Task: estimate the transition-state theory on HSE06-D3(BJ)//r2SCAN+rVV10 (no better than guessing on published processes) result for the initial uptake of (2,4-dimethylpentadienyl)(ethylcyclopentadienyl)ruthenium with no inhibitor on Si(100)-(2×1):H with one H per dimer atom versus amorphous SiO2 with 4.1 OH nm⁻² (p_precursor = 10 Pa) (remark: r2SCAN+rVV10 missed its lab check on sticking probabilities; first steps on ideal surfaces, not a film's selectivity; one patch of a glass that a learned potential made; the slab has a lower form; this approach missed its lab check on selectivity; uptake on SiO2 is rough).
Answer: decadic logarithm of the rate of uptake on H-terminated Si normalised to that on SiO2 (250 °C) -7.6 and decadic logarithm of the rate of uptake on H-terminated Si normalised to that on SiO2 (350 °C) -7.2